First-principles data

Calculations on Cu3YTe3 (R-3) with r2SCAN+rVV10 yield a net spin moment of 0.0 Bohr magnetons per atom. Calculations on FeCuRb2S4 (Fddd) with DFT (r2SCAN) yield a net spin moment of 0.4 Bohr magnetons per atom. With DFT (PBE), we obtain for SnNiCo2Mn2 (P-3m1) a net spin moment of 1.7 Bohr magnetons per atom. Calculations on Cs3SbF6 (Fm-3m) with DFT (PBE) yield a net spin moment of 0.0 Bohr magnetons per atom. With DFT (r2SCAN), we obtain for HgPbF3 (I4/mmm) a net spin moment of 0.0 Bohr magnetons per atom. Calculations on β-GaAgO2 with DFT (PBE) yield a net spin moment of 0.0 Bohr magnetons per atom. With r2SCAN+rVV10, we obtain for AlInAg2Se4 (P2221) a net spin moment of 0.0 Bohr magnetons per atom. With r2SCAN+rVV10, we obtain for Ta6Te2Se (Pmmn) a net spin moment of 0.0 Bohr magnetons per atom. Calculations on PH3F2 (P63/mmc) with r2SCAN+D4 yield a net spin moment of 0.0 Bohr magnetons per atom. With DFT (PBE), we obtain for PtCoFe3 (Pnma) a net spin moment of 2.1 Bohr magnetons per atom. With DFT (PBE), we obtain for CaFe3O5 (Cmcm) a net spin moment of 0.0 Bohr magnetons per atom. Calculations on Ra3AsI3 (R3c) with r2SCAN+rVV10 yield a net spin moment of 0.0 Bohr magnetons per atom. With DFT (r2SCAN), we obtain for IrNbSi (F-43m) a net spin moment of 0.0 Bohr magnetons per atom. Calculations on VTaH2Se4 (P-6m2) with DFT (r2SCAN) yield a net spin moment of 0.0 Bohr magnetons per atom. Calculations on YFe2GeSi (I4mm) with DFT (r2SCAN) yield a net spin moment of 1.0 Bohr magnetons per atom. Calculations on CrF3 (Pm-3m) with DFT (PBE) yield a net spin moment of 0.0 Bohr magnetons per atom.